Simulation summary

pristine (-111) facet of m-HfO2, N atom (in C2H6N; bonded to 2 C, and to Hf of the surface) of reacted SiMe2(NMe2)2 (split into C4H12NSi (on Hf and O) and C2H6N (on Hf)), adsorbed at a surface density of 0.76 × 10¹⁴ per cm²
functional: r2SCAN ΔSCF on r2SCAN+rVV10 geometries
remark: its lab check passed, but had no case like this; other products may be lower
core-level N 1s binding energy (from the vacuum level of the adsorbate-free surface, calibrated to one measured line): 402.38 eV

β-Si3N4 (0001) facet functionalized with NH2 at 6.0/nm² and NH at 6.0/nm², N atom (in H4NSi; bonded to 2 H and Si; accepting an H bond from N) of the adsorbed product of the step N-SiH2I* + NH3 → N-SiH2(NH2)* + HI (earlier: SiH2I2 binds at N-H and loses I as HI), adsorbed at a surface density of 0.67 × 10¹⁴ per cm²
functional: r2SCAN ΔSCF on r2SCAN+rVV10 geometries
remark: its lab check passed, but had no case like this; the product may have lower forms
core-level N 1s binding energy (from the vacuum level of the adsorbate-free surface, calibrated to one measured line): 403.24 eV
core-level N 1s binding-energy shift (relative to the substrate's own line): 2.82 eV
initial-state part of the N 1s shift (relative to the substrate's own line): 1.44 eV
final-state (screening) part of the N 1s shift (relative to the substrate's own line): 1.38 eV

clean Si(100)-p(2×2) surface with asymmetric dimers, N atom (in C8H24N4Ta; bonded to 2 C and Ta; one of 3 alike) of reacted Ta(NMe2)5 (split into C6H18N3Ta (on Si) and 2 × C2H6N (on Si)), adsorbed at a surface density of 0.85 × 10¹⁴ per cm²
functional: PBEsol ΔSCF on r2SCAN+rVV10 geometries
remark: its lab check passed, but had no case like this; other products may be lower
core-level N 1s binding energy (from the vacuum level of the adsorbate-free surface, calibrated to one measured line): 404.39 eV

(101)-oriented α-cristobalite SiO2 with a single-silanol surface concentration of 4.9 × 10¹⁴ cm⁻², N atom (in C6H20HfN3O3Sn; bonded to 2 C, Sn and Hf) of the adsorbed product of the step Hf-O-H* + Sn(NMe2)4 → Hf-O-Sn(NMe2)3* + HNMe2 (earlier: HfCl4 binds at O-H and loses Cl as HCl, then H2O replaces the grafted group's Cl with OH, releasing HCl (three times)), adsorbed at a surface density of 0.61 × 10¹⁴ per cm²
functional: HSE06 ΔSCF on r2SCAN+rVV10 geometries
remark: its lab check passed, but had no case like this; the product may have lower forms
core-level N 1s binding energy (from the vacuum level of the adsorbate-free surface, calibrated to one measured line): 404.70 eV

clean (10-10)-oriented AlN surface, surface N atom (bonded to 2 Al, and to W of the adsorbate; 0.2 Å above the adsorbate-free surface's top heavy atom; one of 2 alike) beside reacted WF6 (split into F4W (on Al and N) and 2 × F (on Al)), adsorbed at a surface density of 1.08 × 10¹⁴ per cm²
functional: r2SCAN ΔSCF on r2SCAN+rVV10 geometries
remark: its lab check passed, but had no case like this; other products may be lower
core-level N 1s binding energy (from the vacuum level of the adsorbate-free surface, calibrated to one measured line): 401.89 eV
core-level N 1s binding-energy shift (relative to the substrate's own line): 0.78 eV
initial-state part of the N 1s shift (relative to the substrate's own line): 0.98 eV
final-state (screening) part of the N 1s shift (relative to the substrate's own line): -0.20 eV

bare Mo(110), N atom (bonded to 2 C and Ti) of intact adsorbed Ti(NMe2)4, coverage 0.89 per nm²
functional: PBEsol ΔSCF on r2SCAN+rVV10 geometries
remark: its lab check passed, but had no case like this; the hole is probably overscreened in this small cell; a charge-transfer final state, so the main line may lie higher
core-level N 1s binding energy (from the Fermi level, calibrated to one measured line): 398.16 eV

bare Al(111) surface, N atom (in C6H18HfN3; bonded to 2 C and Hf; one of 2 alike) of the adsorbed product of the step Hf(NMe2)4 → Hf(NMe2)3* + NMe2*, adsorbed at a surface density of 0.91 × 10¹⁴ per cm²
functional: r2SCAN ΔSCF on r2SCAN+rVV10 geometries
remark: its lab check passed, but had no case like this; the product may have lower forms; the hole is probably overscreened in this small cell
core-level N 1s binding energy (from the Fermi level, calibrated to one measured line): 398.24 eV

bare Ir(111) surface, N atom (bonded to 2 C and Hf; one of 2 alike) of intact adsorbed Hf(NMe2)4, adsorbed at a surface density of 0.98 × 10¹⁴ per cm²
functional: RPBE ΔSCF on r2SCAN+rVV10 geometries
remark: its lab check passed, but had no case like this
core-level N 1s binding energy (from the Fermi level, calibrated to one measured line): 397.44 eV

bare (0001) surface of α-Al2O3, N atom (bonded to 2 C and Zr, and to Al of the surface; one of 3 alike) of intact adsorbed Zr(NEtMe)4, adsorbed at a surface density of 0.73 × 10¹⁴ per cm²
functional: r2SCAN ΔSCF on r2SCAN+rVV10 geometries
remark: its lab check passed, but had no case like this
core-level N 1s binding energy (from the vacuum level of the adsorbate-free surface, calibrated to one measured line): 403.45 eV

bare W(110) surface, N atom (in C2H6N; bonded to 2 C, and to 2 W of the surface; one of 2 alike) of reacted Sn(NMe2)4 (split into C4H12N2Sn (on W) and 2 × C2H6N (on W)), adsorbed at a surface density of 0.88 × 10¹⁴ per cm²
functional: r2SCAN ΔSCF on r2SCAN+rVV10 geometries
remark: its lab check passed, but had no case like this; other products may be lower
core-level N 1s binding energy (from the Fermi level, calibrated to one measured line): 398.54 eV

pristine (001) facet of C54-type TiSi2, N atom (bonded to 3 H, and to Ti of the surface) of intact adsorbed NH3, adsorbed at a surface density of 0.64 × 10¹⁴ per cm²
functional: PBEsol ΔSCF on r2SCAN+rVV10 geometries
remark: its lab check passed, but had no case like this; the thin slab distorts; the surface is metastable, as it has a lower form
core-level N 1s binding energy (from the Fermi level, calibrated to one measured line): 400.62 eV

amorphous Al2O3/amorphous InGaZnO4 heterostructure, added N atom (bonded to 1 O at 1.54 Å, 1 Al at 1.87 Å, 1 Ga at 2.05 Å and 1 In at 2.26 Å; at the interface) at an O vacancy with added NH (charge +2; 1.4 Å into the amorphous InGaZnO4 from the interface) in a stack
functional: r2SCAN ΔSCF on HSE06 geometries
remark: atoms' shifts narrowly missed their lab check; one small model of the interface; includes a wider rearrangement of the stack; the passivant doesn't stay bonded at the defect
core-level N 1s binding energy (from the valence band maximum of amorphous InGaZnO4, calibrated to one measured line): 397.25 eV